Task: estimate the N12 result for the (001) surface of RhAg8 in I4/mmm (4.1 Å film).
Answer: work function 4.24 eV

Q: What does HISS give for NaKTeBr6(11-20) in P312 (3.7 Å thick layer)?
A: The work function is 6.60 eV.

Q: What does GGA-PBEsol give for CoMn3V2Si2(11-20) in R3m (3.9 Å thick layer) (remark: doubtful)?
A: The work function is 4.68 eV.

Q: What does r2SCAN+D3(BJ) give for ordered Hf2CSi0.5Ge0.5(11-20) in P-6m2 (6.5 Å thick layer) (remark: doubtful: this method may have relaxed the cell to another structure than the given one)?
A: The work function is 3.42 eV.

Task: estimate the MS-B86bl result for CrV(111) in Fd-3m (13.3 Å thick layer).
Answer: work function 3.93 eV

Q: What does GGA-PBEsol give for the (010) surface of LiVF4 in Cmmm (10.0 Å film)?
A: The work function is 5.14 eV.

Q: What does BEEF-vdW give for Bi3SbTe2(010) in C2/c (20.9 Å thick layer)?
A: The work function is 4.14 eV.

Q: What does GGA-PBEsol give for PtIrYSi2(100) in P4/nmm (8.2 Å thick layer)?
A: The work function is 4.47 eV.